Relaxed structures from a DFT study of interstitial O near the interface of HfO2/SiO2 on Si(001)

They can include metastable forms and reference structures, such as a clean host or a free molecule. Learned potentials proposed many of the starting structures, and made any amorphous part.

A periodic cell (H8Hf66O261Si244), relaxed in HSE06:
579
Lattice="10.8885 10.8885 0 -10.8885 10.8885 0 1.0762 -0.3654 37.9438" pbc="T T T"
O -2.557 8.108 0.217
O -8.023 13.61 0.16
O 2.863 13.611 0.157
O -2.558 18.99 0.223
Si -1.418 9.264 0.269
Si -6.848 14.736 0.294
Si 4.033 14.742 0.294
Si -1.422 20.149 0.285
Si 1.605 1.727 0.434
Si 2.014 7.051 0.375
Si -6.777 9.38 0.427
Si 4.117 9.385 0.423
Si 1.603 12.615 0.426
Si 2.009 17.936 0.382
Si -3.677 6.972 0.509
Si -3.68 17.855 0.51
Si -1.7 3.571 0.627
Si -3.374 12.68 0.582
Si 7.512 12.686 0.593
Si -1.702 14.459 0.621
Si 0.256 8.148 1.545
Si -8.049 10.937 1.623
Si 2.842 10.941 1.617
Si 0.254 19.034 1.556
Si 3.036 5.46 1.718
Si -2.396 10.902 1.719
Si 8.489 10.904 1.725
Si -5.206 13.667 1.664
Si 5.678 13.675 1.665
Si 3.033 16.348 1.725
Si -2.566 5.385 1.806
Si -5.245 8.193 1.752
Si 5.644 8.194 1.75
Si -2.567 16.269 1.806
Si 0.112 2.762 1.865
Si 0.111 13.651 1.858
Si -1.087 6.793 2.994
Si -9.348 9.531 3.001
Si 1.543 9.533 2.991
Si -3.843 9.57 3.048
Si 7.043 9.569 3.05
Si -6.605 12.262 2.977
Si 4.282 12.266 2.975
Si -1.09 17.678 2.998
Si 1.573 4.158 3.069
Si -6.536 6.798 3.127
Si 4.353 6.799 3.122
Si 1.569 15.045 3.07
Si -1.093 1.289 3.195
Si -3.953 4.109 3.159
Si -1.092 12.179 3.19
Si -3.952 14.992 3.159
Si -2.529 2.707 4.431
Si 0.227 5.489 4.436
Si -7.964 8.189 4.383
Si -2.468 8.163 4.365
Si 2.926 8.191 4.375
Si -5.245 10.915 4.381
Si 5.642 10.917 4.378
Si -7.946 13.626 4.373
Si -2.525 13.594 4.431
Si 2.941 13.626 4.372
Si 0.226 16.376 4.439
Si -2.47 19.051 4.366
Si -5.233 5.467 4.534
Si -10.618 10.834 4.493
Si 0.274 10.835 4.486
Si -5.232 16.356 4.53
Si 4.3 9.543 5.748
Si -1.142 4.089 5.761
Si 4.267 4.081 5.793
Si -3.815 6.833 5.795
Si 1.586 6.847 5.767
Si -6.588 9.541 5.753
Si -1.133 9.496 5.782
Si -9.268 12.258 5.779
Si -3.891 12.251 5.771
Si 1.622 12.257 5.777
Si 6.994 12.25 5.771
Si -1.141 14.977 5.765
Si 4.265 14.967 5.794
Si -3.817 17.722 5.795
Si 1.582 17.731 5.774
Si -1.138 20.382 5.788
Si 0.227 2.727 7.118
Si 2.928 5.477 7.119
Si -5.21 8.189 7.125
Si 0.228 8.16 7.149
Si 5.677 8.193 7.123
Si -7.921 10.905 7.149
Si -2.503 10.886 7.097
Si 2.97 10.905 7.146
Si 8.377 10.885 7.1
Si -5.232 13.621 7.126
Si 0.231 13.614 7.118
Si 5.65 13.614 7.128
Si 2.927 16.359 7.125
Si -2.48 5.445 7.151
Si -2.479 16.337 7.151
Si 0.222 19.045 7.156
Si -1.157 1.359 8.46
Si -3.873 4.076 8.48
Si 1.576 4.12 8.464
Si -6.575 6.807 8.477
Si -1.123 6.806 8.512
Si 4.314 6.812 8.473
Si -9.3 9.527 8.484
Si -3.835 9.544 8.478
Si 1.594 9.527 8.481
Si 7.043 9.547 8.486
Si -1.152 12.249 8.459
Si -6.555 12.269 8.503
Si 4.329 12.263 8.511
Si -3.869 14.972 8.483
Si 1.581 14.998 8.474
Si -1.128 17.693 8.524
Si 2.973 2.796 9.803
Si -5.221 5.44 9.843
Si 5.672 5.455 9.842
Si -7.916 8.182 9.842
Si 2.974 8.18 9.844
Si -5.164 10.915 9.836
Si 0.193 10.867 9.805
Si 11.073 10.866 9.81
Si -2.517 13.6 9.836
Si 8.362 13.591 9.838
Si 2.971 13.668 9.824
Si 0.229 5.444 9.862
Si -2.496 8.173 9.851
Si 8.384 8.179 9.86
Si 5.71 10.909 9.855
Si 0.232 16.326 9.864
Si 1.582 1.391 11.03
Si 1.58 12.261 11.058
Si -1.189 4.09 11.165
Si 4.334 4.115 11.238
Si -3.87 6.809 11.187
Si 1.604 6.819 11.196
Si 7.011 6.822 11.205
Si -6.497 9.539 11.161
Si -1.154 9.534 11.232
Si 4.38 9.527 11.187
Si 9.723 9.534 11.248
Si -1.175 14.973 11.179
Si 1.605 17.702 11.194
Si -3.839 12.247 11.258
Si 7.042 12.239 11.273
Si 4.338 14.986 11.253
Si -7.876 11.003 12.34
Si 0.19 2.662 12.388
Si 2.987 10.965 12.383
Si 0.193 13.536 12.418
Si -2.53 5.458 12.555
Si 2.986 5.518 12.581
Si -5.166 8.179 12.587
Si 0.237 8.168 12.555
Si 5.709 8.179 12.629
Si -5.188 13.634 12.614
Si 5.696 13.611 12.645
Si -2.512 16.365 12.55
Si 2.986 16.399 12.58
Si 0.243 19.055 12.553
Si -2.524 10.848 12.654
Si 8.343 10.838 12.683
Si -9.17 9.618 13.649
Si 1.543 4.045 13.666
Si 1.685 9.595 13.721
Si 1.56 14.92 13.686
Si -1.14 6.815 13.91
Si -6.586 12.236 13.887
Si -1.092 12.204 13.906
Si 4.299 12.187 13.911
Si 9.804 12.219 13.874
Si -1.122 17.701 13.932
Si -3.851 4.114 14.01
Si -6.593 6.919 13.994
Si 4.27 6.917 14.032
Si -3.848 15.02 13.973
Si -3.837 9.477 14.097
Si 7.035 9.466 14.163
Si 2.628 2.532 15.038
Si 0.07 5.18 15.038
Si 2.639 13.386 15.046
Si 0.595 0.186 15.054
Si -7.515 8.823 15.091
Si -5.724 10.436 15.145
Si 0.571 11.06 15.133
Si 0.07 16.039 15.051
Si -2.131 2.96 15.17
Si 3.288 8.767 15.205
Si 5.114 10.39 15.221
Si -2.168 13.85 15.157
Si -5.013 5.765 15.286
Si 5.879 5.751 15.277
Si -2.631 7.847 15.443
Si 8.274 7.818 15.491
O 1.587 1.383 15.557
O -1.018 4.08 15.635
O 1.572 12.268 15.569
O -1.029 14.939 15.631
O -3.814 6.771 15.742
O 7.077 6.75 15.753
H 0.858 5.794 16.128
H 0.871 16.641 16.137
O 3.011 3.382 16.368
O 3.06 14.173 16.4
O 0.316 21.072 16.402
O 0.326 10.243 16.535
O -2.779 13.115 16.48
O 8.233 13.083 16.515
O -8.233 8.777 16.582
H -5.475 10.826 16.561
H 5.381 10.827 16.621
O 5.15 5.328 16.666
O 2.493 8.643 16.667
O 5.132 16.28 16.687
O -1.977 8.114 16.932
O -1.953 18.903 16.998
Si 1.338 20.223 17.349
Si 1.291 9.36 17.514
Si 2.597 3.412 17.93
O 6.518 14.446 17.86
O -0.834 16.674 17.912
O 0.533 18.934 17.862
O -0.835 5.955 17.977
Si -3.031 13.57 18.011
Si 7.916 13.642 18
Si 2.607 14.231 17.95
O -4.363 14.482 18.02
O 1.102 4.048 18.127
Si 5.34 4.678 18.121
O 1.093 14.824 18.101
Si 5.337 15.522 18.089
Si -0.918 18.277 18.096
Si -1.109 7.536 18.187
O 0.327 8.274 18.218
O -8.257 12.777 18.445
O -1.622 3.529 18.479
O -1.628 14.243 18.502
O 3.86 4.195 18.612
O -9.08 10.257 18.581
O 2.658 12.762 18.59
O 3.863 15.05 18.598
Si -0.364 4.558 18.664
O 1.972 10.25 18.677
Si -0.378 15.297 18.654
O -3.478 12.311 18.897
O 7.549 12.468 19.014
O 5.912 5.725 19.219
O -4.948 5.563 19.271
Si -8.871 11.636 19.386
Si 2.013 11.63 19.524
O -1.898 7.763 19.613
O -1.296 18.563 19.665
O 0.585 1.335 19.899
O -4.327 10.007 19.896
O 6.718 10.145 19.906
O 0.485 12.097 19.855
O -0.207 4.821 20.241
Si -3.461 11.361 20.193
O -0.212 15.592 20.22
Si 7.6 11.462 20.259
O -1.866 11.121 20.449
O 9.184 11.145 20.474
O -7.947 11.361 20.669
Si -4.438 16.35 20.724
O 1.099 18.092 20.702
Si -4.576 5.189 20.803
O -7.107 8.119 20.865
O 2.848 11.471 20.885
Si -0.587 11.899 21.026
O -3.028 15.636 20.982
Si -0.479 1.093 21.062
O -3.119 4.581 21.101
Hf -5.173 8.731 21.124
Si -0.474 18.441 21.064
Si -1.837 8.014 21.219
O 6.534 6.989 21.331
Hf 5.942 9.04 21.318
O 3.086 16.516 21.266
Si 2.592 18.033 21.317
O 5.223 15.04 21.422
O -4.726 6.638 21.533
O -5.517 15.416 21.485
O 3.176 3.09 21.602
O 3.122 5.829 21.61
O -3.998 12.012 21.567
O -0.7 8.958 21.698
O 7.088 12.06 21.663
Hf -1.228 4.546 21.843
O -0.877 2.485 21.872
O -3.245 8.517 21.94
O -0.937 13.294 21.851
Hf -1.238 15.34 21.855
O -0.353 19.778 21.92
Si 3.869 4.451 22.019
O 4.161 8.261 22.004
O -1.696 6.611 22.095
O 1.515 7.812 22.103
Si 3.799 15.33 22.091
O -1.339 17.496 22.141
O 2.878 14.028 22.229
O 0.063 11.173 22.32
O 0.183 0.376 22.364
Si 2.95 7.243 22.37
O -5.622 10.037 22.533
Hf -7.813 12.141 22.457
O 7.356 9.074 22.6
O 5.041 10.538 22.596
Hf 3.184 11.908 22.78
O 2.098 18.472 22.901
Hf 0.612 9.274 23.139
O 0.434 15.709 23.082
O 0.339 4.864 23.222
Hf 7.496 7.127 23.248
Hf -3.466 6.715 23.317
O 2.49 9.991 23.349
O -8.285 10.172 23.259
Hf 0.726 20.353 23.419
O 1.613 2.152 23.492
Hf -4.348 11.651 23.482
Hf 6.547 11.696 23.536
O -6.102 12.649 23.554
O 3.75 4.532 23.696
O 1.55 12.706 23.68
O 4.921 12.912 23.663
O 3.701 15.8 23.686
O -4.468 5.03 23.839
O -4.247 16.16 23.812
Hf -0.437 1.711 23.919
Hf -0.483 12.463 23.915
O -2.578 12.787 23.935
O -2.091 4.888 23.962
O 3.234 7.172 24.046
O 8.428 12.919 24.016
O -1.889 15.489 23.972
O 3.006 18.512 24.002
O -5.251 7.579 24.072
Hf 4.348 9.235 24.137
Hf 1.832 14.723 24.124
O 5.753 7.649 24.176
Hf -6.572 9.372 24.278
Hf 1.803 4.009 24.371
O 0.504 7.858 24.669
O -0.299 10.659 24.742
Hf -0.527 16.911 24.667
Hf -0.594 6.112 24.753
O -2.297 7.486 24.792
O 10.731 10.788 24.793
O -2.201 18.314 24.8
O 0.445 18.825 24.777
Hf 5.031 5.883 24.932
O -4.678 10.128 24.869
O 6.117 10.167 24.912
Hf -3.409 14.512 24.937
Hf 7.46 14.508 25.011
Hf 4.989 16.769 25.029
O 3.656 11.25 25.099
O 0.129 13.953 25.245
O 0.129 3.056 25.336
O -7.182 11.124 25.296
O 1.303 16.421 25.412
O -4.373 12.525 25.498
O 6.599 12.546 25.55
O 1.222 5.54 25.597
Hf -6.393 13.031 25.7
Hf 4.527 13.06 25.731
O -5.361 14.86 25.715
O 2.691 3.017 25.944
O 2.731 13.944 25.852
O 5.536 14.897 25.925
Hf 2.115 7.354 26.018
O 3.645 8.794 26.036
Hf 2.018 18.228 26.085
O -7.257 8.726 26.155
O -4.263 6.286 26.369
O 6.632 6.282 26.383
O 3.704 5.993 26.461
O -2.313 9.796 26.542
O 8.6 9.792 26.481
O 3.635 16.924 26.485
O -1.235 6.025 26.618
O -1.13 16.917 26.592
Hf -2.669 7.613 26.815
Hf 8.273 7.58 26.798
Hf -0.394 10.469 26.788
Hf -4.087 10.69 26.753
Hf 6.803 10.67 26.751
O -2.96 3.764 26.924
O 1.231 9.144 26.884
Hf 2.987 10.487 26.933
Hf 10.489 10.464 26.864
O 1.437 11.692 26.881
O -2.982 14.635 26.87
O 1.467 0.778 26.975
O -0.979 12.384 27.043
O 1.238 20.047 26.981
O -0.967 1.479 27.124
Hf -7.889 10.444 27.091
Hf 0.917 13.627 27.124
Hf 0.917 2.704 27.259
O -6.189 11.836 27.422
O 4.694 11.757 27.371
O 6.516 8.85 27.594
O -4.426 8.861 27.576
Hf 6.472 15.816 27.928
Hf -4.372 15.851 27.913
O -0.959 7.932 28.043
O 1.965 6.954 28.085
O 1.83 17.764 28.121
O -0.955 18.848 28.05
O -0.546 3.947 28.229
O 7.241 12.031 28.21
O -3.635 12.05 28.183
O -0.522 14.827 28.183
O 2.223 14.667 28.311
O 2.223 3.808 28.361
Hf -2.038 13.423 28.374
Hf 8.826 13.419 28.412
O -5.976 14.599 28.392
Hf 3.37 5.499 28.486
O 4.88 14.568 28.477
Hf 3.324 16.366 28.494
O -2.935 6.202 28.593
O -2.86 17.066 28.569
Hf -0.922 16.768 28.738
Hf -0.998 5.884 28.776
O -5.738 6.416 28.849
O 5.193 6.429 28.856
O 2.74 9.734 28.889
O -0.305 10.343 28.871
O 10.567 10.357 28.92
Hf 0.795 8.526 28.981
O -8.165 9.697 29.034
Hf 0.766 19.423 29.058
Hf -5.306 12.816 29.181
Hf 5.568 12.763 29.225
O 0.891 1.901 29.408
Hf -5.144 8.343 29.411
Hf 5.749 8.367 29.412
O 0.881 12.777 29.384
O -3.613 14.377 29.415
O 7.262 14.377 29.439
O -5.487 10.492 29.662
O 5.378 10.505 29.691
O -7.165 12.426 29.919
O 3.694 12.403 29.903
O 0.155 6.941 30.115
Hf 2.345 2.994 30.241
Hf 2.324 13.866 30.207
O 0.119 17.836 30.158
O -1.662 12.77 30.262
O 9.229 12.786 30.302
O 2.921 5.107 30.389
O -3.535 8.222 30.395
O 7.349 8.222 30.412
O 2.842 16.002 30.375
Hf 3.567 10.378 30.544
Hf -7.229 10.409 30.608
Hf -0.035 11.39 30.582
Hf 10.855 11.401 30.641
O -1.381 4.671 30.788
O -1.36 15.525 30.77
O 4.387 8.5 30.913
O 0.875 9.372 30.885
O -6.447 8.512 30.959
O 0.77 20.262 30.954
O -5.062 13.417 31.246
O 5.828 13.382 31.26
Hf -2.985 14.143 31.407
Hf 7.897 14.141 31.43
O 1.915 0.855 31.634
O 1.917 11.74 31.618
O 1.043 3.72 31.678
O 1.047 14.573 31.688
Si -0.33 4.519 31.994
Si -3.194 8.419 31.96
Si 7.678 8.423 31.977
Si -0.325 15.375 31.988
O 3.478 3.388 32.105
O -3.842 4.933 32.114
O 3.496 14.294 32.063
O -3.828 15.83 32.109
O -1.729 7.867 32.203
Hf 0.257 7.88 32.151
Hf 0.22 18.745 32.192
O 2.384 7.229 32.267
O -3.445 9.964 32.336
O 7.445 9.972 32.344
O -1.034 11.005 32.285
O 9.849 11.04 32.335
O 2.376 18.109 32.272
O -1.764 18.733 32.259
Hf 2.503 5.209 32.47
Si -6.079 13.489 32.52
Si 4.803 13.493 32.527
Hf 2.49 16.081 32.471
O 0.332 5.835 32.636
O -3.104 12.606 32.638
O 0.33 16.691 32.639
O -7.71 9.844 32.736
O 3.185 9.849 32.718
O 7.772 12.618 32.676
O -4.382 7.599 32.792
O 6.467 7.609 32.791
O -6.658 11.993 32.848
Si -2.501 11.151 32.936
O 4.216 12.019 32.895
O 4.712 5.958 32.964
Hf -6.858 7.954 32.993
Hf 4.046 7.969 32.973
Si 8.373 11.161 32.966
Si -8.178 11.368 33.021
Si 2.71 11.37 33.009
O 4.719 16.856 32.979
O -1.122 3.602 33.108
Si -4.521 5.954 33.127
Si 6.359 5.952 33.119
O -1.13 14.473 33.102
O 0.282 8.721 33.944
O -5.471 14.178 33.863
O 5.404 14.199 33.866
O 0.274 19.607 33.972
O 1.906 0.789 34.343
O 1.894 11.678 34.33
O 2.426 5.222 34.429
O 2.42 16.108 34.431
O -3.711 5.842 34.537
O 7.165 5.855 34.533
O -2.641 10.967 34.558
O 8.222 10.962 34.583
Si -0.911 3.44 34.766
O 3.406 7.635 34.828
Si -0.92 14.326 34.76
O 3.387 18.52 34.848
O 0.613 2.888 35.114
O 0.603 13.774 35.112
O -1.269 4.908 35.321
O -1.637 7.46 35.264
O -2.112 13.396 35.284
O 8.789 13.392 35.286
O -1.281 15.798 35.306
O -1.648 18.351 35.282
O 3.477 2.527 35.351
Si 2.436 6.471 35.449
Si -0.145 8.14 35.377
O 3.465 13.424 35.352
Si -5.787 13.672 35.395
Si 5.088 13.688 35.395
Si -0.154 19.023 35.401
Si 1.945 1.958 35.476
Si -2.414 6.061 35.501
O -4.701 12.451 35.541
O 6.183 12.474 35.548
Si 1.937 12.841 35.468
Si -2.426 16.949 35.501
Si 2.422 17.35 35.461
Si -3.088 12.13 35.581
Si 7.792 12.143 35.593
O 0.931 6.995 35.742
O 0.915 17.867 35.757
O -0.093 9.221 36.618
O -5.457 14.68 36.633
O 5.416 14.697 36.634
O -0.091 20.107 36.636
O 1.866 1.259 36.933
O 2.865 5.905 36.911
O 1.864 12.141 36.926
O 2.855 16.784 36.922
O -3.035 6.004 36.998
O -3.04 16.883 37
O -2.744 11.673 37.08
O 8.134 11.686 37.092
H -0.148 3.627 37.24
H -5.058 9.585 37.158
H 5.84 9.587 37.155
H -0.151 14.523 37.235
O -6.784 7.883 37.901
O 4.109 7.888 37.898
